With SCAN+rVV10, we obtain for Ga3Al2As2Sb3 (R3m) a hole effective mass (harmonic mean over directions) of 0.104 mₑ.
Calculations on Au4Cr (No. 12) with HSE06 hybrid DFT yield a calculated band gap Eg of 0.00 eV.
With AM05, we obtain for SnIrCa (No. 129) (at 3 GPa) a V/N of 21.7 Å^3/atom.
With HSE06 hybrid DFT, we obtain for Rb3KI8 (Cm) (remark: doubtful) a hole effective mass (harmonic mean over directions) of 0.235 mₑ.